First-principles data

Within DFT-r2SCAN, triclinic TiAlBr5Cl [P1] is found to have a largest spin moment on one atom of 0.899 μB, a density of states within about 0.4 eV of the Fermi level of 0.338 states/eV per atom and a spin polarisation near the Fermi level of 99.99 %.